First-principles data

formula & symmetry & case & method & remark & result \\
\hline
ruthenium tungsten carbide (RuWC2) & P3m1, #156 & - & DFT-PBE & - & compression modulus 247 GPa \\
Cu2In2O5 & P63/mmc & - & DFT-PBE & - & D(E) averaged from about 0.4 eV below to about 0.4 eV above E_F 0.514 states/eV per atom; spin polarization near the Fermi level -61.26 %; largest single-site spin moment (m_max) 0.589 μ_B \\
MoW3S5Se3 & Pm, #6 & at p = 4 GPa & rev-vdW-DF2 & doubtful & electron band mass 0.79 m_0 \\
lead zirconium tin oxide (Pb2ZrSnO6) & I4mm, #107 & ε_biax = -0.5% in the (001) plane & DFT-PBE & - & strain perpendicular to the (001) plane 0.464 % \\
MnFeNi6 & P4/mmm & +1.5% biaxial strain in the (100) plane & DFT-PBE & - & total magnetic moment per atom 1.26 μ_B/atom \\
VSeTe & P-6m2 & -3.6% biaxial strain in the (0001) plane & DFT-PBEsol & - & D(E) averaged from about 0.2 eV below to about 0.2 eV above E_F 0.746 states/eV per atom; spin polarization near the Fermi level -19.92 %; largest single-site spin moment (m_max) 0.662 μ_B \\
lanthanum lutetium aluminum oxide (LaLuAl2O6) & I-42m, #121 & - & DFT-PBEsol & without LO-TO splitting & highest phonon wavenumber at q = 0 (without LO–TO splitting) 758 cm-1 \\
YTaO4 (yttrium orthotantalate) & Cmmm, #65 & - & DFT-PBE & - & harmonic mean of the directional hole effective masses 2.353 m_0 \\